crystal	symmetry	case	functional	result
AlMo₃	Immm	-	MACE-MPA-0 (machine-learned potential)	lowest ω_opt(Γ) (< 0 if imaginary) 138.7 cm-1
NbWC₂	Pmm2	fixed WMoC₂ cell	HISS	lowest ω_opt(Γ) (< 0 if imaginary) 190.4 cm-1
TiCs₂Br₅I	I4mm	(110) in-plane biaxial strain of +0.5%	PBEsol	lowest ω_opt(Γ) (< 0 if imaginary) 27.80 cm-1
Al5P2As3	C2	-	r2SCAN	lowest ω_opt(Γ) (< 0 if imaginary) 129.1 cm-1
BaPtBiO6	P312	+0.5% uniaxial strain along [11-20]	r2SCAN	lowest ω_opt(Γ) (< 0 if imaginary) 88.49 cm-1
TiSiO4	P2/c	-	r2SCAN	lowest ω_opt(Γ) (< 0 if imaginary) 182.4 cm-1
Ru2Si	Fm-3m	-	PBEsol	lowest ω_opt(Γ) (< 0 if imaginary) 190.4 cm-1
TlBiF₆	R-3	(10-10) in-plane biaxial strain of +2.4%	PBEsol	lowest ω_opt(Γ) (< 0 if imaginary) 56.44 cm-1; mean high-frequency relative permittivity 3.119; n∞ (orientational average) 1.766
Rh₃Ti	Pm-3m	uniaxial [111] strain of +3%	PBEsol	lowest ω_opt(Γ) (< 0 if imaginary) 152.4 cm-1
rhombohedral bismuth telluride	R-3m	uniaxial [11-20] strain of +1.5%	SevenNet-l3i5+D3(BJ) (machine-learned potential)	lowest ω_opt(Γ) (< 0 if imaginary) 38.06 cm-1
NiTiGe	Pnma	(001) in-plane biaxial strain of +0.75%	PBEsol	lowest ω_opt(Γ) (< 0 if imaginary) 109.2 cm-1
BaN2	C2/c	-	HSE06	lowest ω_opt(Γ) (< 0 if imaginary) 85.99 cm-1